Simulation summary

hcp Ru (213̄2) twin boundary / PBEsol + Landauer transport (remark: the same calculation in r2SCAN missed its lab check) / AR: 0.753 fΩ m² / mean electron reflectivity: 54.5 % / Landauer conductance per unit area: 0.7239 ×10¹⁵ S/m²